Simulation summary

With r2SCAN ΔSCF, we obtain for the B<sub>Ga</sub>–O<sub>As</sub> pair in zinc blende gallium monoarsenide (charge -1, atom: Ga with 1 O at 1.97 Å and 3 As at 2.42 to 2.55 Å, 2.0 Å from the defect) (remark: such values missed their lab check, which had only other elements; one k-point can split like atoms by about 0.3 eV) an initial-state part of the Ga 2p shift (relative to the perfect crystal) of 0.03 eV and a final-state (screening) part of the Ga 2p shift (relative to the perfect crystal) of 0.21 eV.